Calculated properties

reaction Mo(CH2CHCH2)Cp(CO)2* → MoCp(CO)2* + CH2CHCH2* on Mo(110) precovered with 4.6 H per nm², 1.75 nm² surface supercell by rev-vdW-DF2 (remark: this method missed its lab check on clean surfaces' barriers; only an estimate, as no saddle converged; the clean surface's value is doubtful) -> ΔΔE_TS (covered − clean, each vs. gas phase) 0.06 eV
reaction Ru(C6H6)(chd)* → Ru(C6H6)* + chd* on Ru(0001) precovered with 1.3 chd per nm², 1.59 nm² cell, chd: 1,3-cyclohexadiene by r²SCAN+rVV10//rev-vdW-DF2 (remark: the same calculation in rev-vdW-DF2 missed its lab check on clean surfaces' barriers; the search may have missed a lower arrangement of the layer; the clean surface's value is doubtful; only an estimate, as no saddle converged; it binds differently on the clean surface) -> ΔΔE_TS (covered − clean, each vs. gas phase) 2.76 eV
reaction Rh(CH2CHCHCH2)(Cp)* → Rh(CH2CHCCH2)(Cp)* + H* on Rh(211) precovered with 11.2 H per nm², 1.78 nm² surface supercell by RPBE//rev-vdW-DF2 (remark: it binds differently on the clean surface) -> ΔΔE_TS (covered − clean, each vs. gas phase) 0.68 eV
the reaction HCOO* → CO2* + H* on Ir(111) precovered with 13.6 F per nm², 1.03 nm² cell by rev-vdW-DF2 (remark: this method missed its lab check on clean surfaces' barriers; the barrier may be too high, as the path starts above the reactants' lowest state; the saddle is mainly another motion than the bond's breaking; it binds differently on the clean surface) -> ΔΔE_TS (covered − clean, each vs. gas phase) 0.23 eV